First-principles data

Q: What does HSE06 + SOC give for electron carriers in SrLa₂Ta₂N₆ [I4/mmm]?
A: The maximum S²σ/τ at 300 K is 13 ×10¹⁰ W/(m K² s), the maximum S²σ/τ at 600 K is 31 ×10¹⁰ W/(m K² s) and the maximum S²σ/τ at 900 K is 47 ×10¹⁰ W/(m K² s).